Simulation summary

ordered In0.75Al0.25P0.75As0.25 (P3m1), -2.25% biaxial strain parallel to (0001)
functional: PBEsol
volume: 23.9 Å³/atom